Computed values

| Compound | Symmetry | System | Method | Result |
|---|---|---|---|---|
| Sc2MnS4 | #12 | Au incorporated on the Mn sublattice (AuMn), substitution level 1/4 | PBEsol+DMFT | largest persistent d-electron local moment in the paramagnet 4.711 μ_B; largest unscreened (instantaneous) d-shell local moment 4.742 μ_B |
| TiTaCo2Al4 | P4mm | - | PBEsol+DMFT | largest persistent d-electron local moment in the paramagnet 0.223 μ_B; largest unscreened (instantaneous) d-shell local moment 1.640 μ_B; quasiparticle mass enhancement factor m*/mb 1.255 |